At the DFT-PBEsol level, SrHBr2 [Pm] shows a mean electron mass of 0.55 m_e.
At the rMS-RPBEl level, the tantalum vanadium nitride Ta₅VN₁₀ [Amm2] shows a mean electron mass of 0.54 m_e.
At the DFT-r2SCAN level, Cs₂PdTeSe [Pmc2₁] shows a mean electron mass of 0.75 m_e.
At the TASK level, NaLi2Au3C6 [R32] shows a mean electron mass of 0.28 m_e.
According to N12, SrZnOTe [P63mc] has a mean electron mass of 0.19 m_e.
At the DFT-r2SCAN level, the cesium thallium iodide Cs₂Tl₃I₅ [C2/m] shows a mean electron mass of 0.94 m_e.
According to DFT-PBEsol, InGa₃Al₂As₂Sb₄ [P1] (remark: doubtful: the gap is so narrow that the bands may be inverted) has a mean electron mass of 0.03 m_e.
According to rVV10, a nanosheet of magnesium vanadium iodide MgVI₄ [P2/m] (2-layer) (remark: doubtful) has a mean electron mass of 1.05 m_e.
At the WC level, Zn₂SiO₄ [R3̄] shows a mean electron mass of 0.36 m_e.
According to mBEEF, InAl₄N₄As [I4̄] has a mean electron mass of 0.24 m_e.
At the HSE12s+SOC level, BaCuBSe₃ [C2/m] shows a mean electron mass of 0.45 m_e.
At the r2SCAN+D3(BJ) level, Sn₂SiGeS₄Se₄ [P1̄] shows a mean electron mass of 0.50 m_e.
At the DFT-PBEsol level, the cesium rubidium calcium hydride Cs₃RbCa₂H₈ [Amm2] shows a mean electron mass of 0.70 m_e.
According to r2SCAN+rVV10, the tantalum cobalt aluminum antimonide Ta₂Co₂AlSb [I4̄2d] (remark: doubtful) has a mean electron mass of 1.22 m_e.
At the DFT-HSE06 level, the sodium aluminum lead oxide NaAlPb₂O₆ [R3] shows a mean electron mass of 0.27 m_e.
At the HISS+SOC level, a nanosheet of Ga₂TeSe [Pnma] (1-layer) shows a mean electron mass of 0.20 m_e.
According to vdW-DF-C09, NaLiMnI3Br [P1] (remark: doubtful) has a mean electron mass of 6.40 m_e.
According to TM, the barium strontium calcium telluride Ba₂SrCaTe₄ [P2/m] (remark: doubtful) has a mean electron mass of 0.36 m_e.
According to MGGAC, CdI2-type CaI₂ [P3̄m1] has a mean electron mass of 0.80 m_e.
According to DFT-HSE06, Na3Sr3P2Sb [P-62m] has a mean electron mass of 0.20 m_e.
At the DFT-r2SCAN level, Pb₈Cd₂SeS₅Te₄ [Cm] shows a mean electron mass of 0.23 m_e.
According to r2SCAN+D3(BJ), BaSeS [Cmcm] has a mean electron mass of 0.60 m_e.
At the DFT-PBEsol level, MgLi₂SiSeS₃ [Cm] (remark: doubtful) shows a mean electron mass of 0.40 m_e.
According to r2SCAN+D3(BJ)-ATM, the barium indium telluride BaIn₂Te₄ [P4/nbm] (remark: doubtful) has a mean electron mass of 0.27 m_e.
At the DFT-r2SCAN level, Rb2TeBrCl3I2 [Cm] (remark: doubtful) shows a mean electron mass of 0.65 m_e.
According to revTPSS, a sheet of InSbSSe2 [P3m1] (2 layers) has a mean electron mass of 0.19 m_e.
At the rVV10 level, a nanosheet of calcium mercury bromide Ca₂HgBr₆ [C2/m] (2-layer) shows a mean electron mass of 0.48 m_e.
According to DFT-PBEsol, RbK₂H₂F [I4/mmm] has a mean electron mass of 0.85 m_e.
At the r2SCAN+D3(BJ) level, Bi4Se3SCl4 [Pm] shows a mean electron mass of 0.39 m_e.
According to r2SCAN+rVV10, Tl₂MnSiSe₄ [I4̄2m] (remark: not the ground state) has a mean electron mass of 0.31 m_e.
At the rVV10 level, ScSbSe₃ [R3m] shows a mean electron mass of 0.43 m_e.
At the DFT-PBEsol level, Zn₃STe₂ [Cc] shows a mean electron mass of 0.11 m_e.